Simulation summary

Crystal & Symmetry & Theory & Remark & Result \\
\hline
CsLa2I7 (130) & Cmmm, orthorhombic & band alignment in G0W0 (on r2SCAN's bands) & about 0.5 eV less on a face of like energy; the crystal distorts in a learned potential & quasiparticle ionisation energy (IE) from G_0W_0 7.60 eV; electron affinity χ at the G_0W_0 level 3.72 eV; Ev(rutile TiO2) − Ev at the G0W0 level -0.58 eV; minimum band offset relative to rutile TiO2 (G0W0) -0.58 eV \\
Cs2SbF5 (101) & Cmcm, orthorhombic & band alignment in G0W0 (on r2SCAN's bands) & - & quasiparticle ionisation energy (IE) from G_0W_0 7.59 eV; electron affinity χ at the G_0W_0 level -0.59 eV \\
Ba2GeAs2 (11-1) & P2_1/c, monoclinic & band alignment in G0W0 (on r2SCAN's bands) & about 0.4 eV more on a face of like energy & quasiparticle ionisation energy (IE) from G_0W_0 3.61 eV; depth of the G0W0 conduction band minimum below the vacuum level at the most stable surface 2.53 eV \\
Sr3Ga3N5 (10-1) & P-1, triclinic & band alignment in G0W0 (on r2SCAN's bands) & about 0.5 eV more on a face of like energy & quasiparticle ionisation energy (IE) from G_0W_0 3.67 eV; electron affinity χ at the G_0W_0 level 0.85 eV; OER overpotential χ(O₂) supplied by the G₀W₀ valence band edge at pH 7 -1.59 eV; min(HER margin, OER margin) at pH = 7 (G0W0, lowest-energy facet) -1.59 eV \\